First-principles data

Task: estimate the PBE0 result for KTl2Bi3S6 (C2/m) (remark: doubtful: it includes the strain energy of another functional's geometry).
Answer: alloy formation enthalpy from the R$\bar{3}$m parent compounds TlBiS$_{2}$ and KBiS$_{2}$ -2.632 meV/atom